Computed values

The band of the rock of CH3 bonded to C (mixed with the rock of CH3 bonded to N; C-C stretch of CH3 bonded to C; the highest in wavenumber of 3 such; 3 modes per cell) at the reacting site before the step O-H* + O-Hf(NEtMe)3* → (O)2Hf(NEtMe)2* + HNEtMe (earlier: Hf(NEtMe)4 binds at O-H and loses NEtMe as HNEtMe) on amorphous SiO2 with 4.1 OH per nm² (1.5 nm² cell) was studied in r2SCAN+rVV10 (remark: one small patch, and a learned potential made the glass), where its share of the named motion in the band equals 38 %.